{"formula": "(001) face of silicon (2×1 structure, rest of the surface covered with H)", "case": "band of the rock of SiH3 bonded to Si (2 modes per cell) at the reacting site after the step Si2H6(g) → Si2H5* + H* (at the two atoms of one dimer (bare Si and bare Ge)), 2.4 nm² per periodic cell", "xc": "GGA-PBEsol", "remark": "not checked against measurements; the product may have lower forms", "out-of-plane IR intensity per cell [km/mol]": 7.2}
{"formula": "amorphous SiO2 with 4.1 OH/nm²", "case": "band of the antisymmetric Si-O stretch of O bonded to two Si (the higher in wavenumber of 2 such; one mode per cell) at the reacting site after the step O-H* + O-SiMe2(NMe2)* → (O)2SiMe2* + HNMe2 (earlier: SiMe2(NMe2)2 binds at O-H and loses NMe2 as HNMe2), 1.5 nm² per periodic cell", "xc": "GGA-PBEsol", "remark": "not checked against measurements; one small patch, and a learned potential made the glass; the product may have lower forms", "out-of-plane IR intensity per cell [km/mol]": 340}